bixbyite In2O3 [Ia-3], arsenic-on-oxygen substitution, in the q = +1 charge state by r²SCAN (remark: such values missed their lab check, which had only other elements) => initial-state In 3d binding-energy shift from the perfect crystal (one atom 3.5 Å from the defect's centre) 0.24 eV, initial-state In 3d binding-energy shift from the perfect crystal (one atom 4.2 Å from the defect's centre) 0.65 eV